Simulation summary

[HSE06 hybrid DFT] MoSn2 (space group I4/mcm), neutral Mo on the Sn site, simulation box of 24 atoms: N(E) within ~0.4 eV of EF = 0.387 states/eV per atom